DFT results

- Sr3Sn2O7 (Cmcm): PBEsol+D3(BJ) (remark: doubtful: it includes the strain energy of another functional's geometry) formation energy -2.58 eV per atom
- Ba<sub>2</sub>Ge<sub>2</sub>Mg<sub>6</sub>Si (No. 38): HSE06 (remark: doubtful: it includes the strain energy of another functional's geometry) formation energy -0.34 eV per atom